First-principles data

BaMgSnAs₂ in Cmc2₁, (100) slab, 4.5 Å film; DFT-PBEsol; mean nearest-neighbor separation 2.679 Å; film thickness measured between the outermost atomic centers 2.468 Å; minimum nearest-neighbour distance 2.547 Å
Ru₃Pt₅ in P4/mmm, (110) slab, 3.8 Å film; DFT-r2SCAN; mean nearest-neighbor separation 2.520 Å; film thickness measured between the outermost atomic centers 1.972 Å; minimum nearest-neighbour distance 2.401 Å
ZrTiSi in P4/nmm, (100) surface, 9.4 Å film; DFT-r2SCAN; mean nearest-neighbor separation 2.669 Å; film thickness measured between the outermost atomic centers 7.678 Å; minimum nearest-neighbour distance 2.610 Å
Li3SmBi2 in P-3m1, (10-10) surface, 4.1 Å film; DFT-PBEsol; mean nearest-neighbor separation 2.866 Å; film thickness measured between the outermost atomic centers 3.294 Å; minimum nearest-neighbour distance 2.746 Å
ordered W₀.₅Mo₀.₅ in Fd-3m, (111) slab, 3.6 Å film; DFT-r2SCAN; mean nearest-neighbor separation 2.483 Å; film thickness measured between the outermost atomic centers 2.310 Å; minimum nearest-neighbour distance 2.310 Å
BaLaNO in Pca2₁, (100) slab, 3.7 Å film; DFT-HSE06; mean nearest-neighbor separation 2.320 Å; film thickness measured between the outermost atomic centers 1.511 Å; minimum nearest-neighbour distance 2.261 Å
Pb₄SnS₅ in I4/m, (100) slab, 9.3 Å film; DFT-HSE06; mean nearest-neighbor separation 2.687 Å; film thickness measured between the outermost atomic centers 8.451 Å; minimum nearest-neighbour distance 2.631 Å
ZrSnS₃Se in Cm, free-standing 2D crystal, 1 layer; HSE06+D3; mean nearest-neighbor separation 2.570 Å; vertical height h between the lowest and highest atoms 3.067 Å; a 3.683 Å; b-axis lattice constant 6.480 Å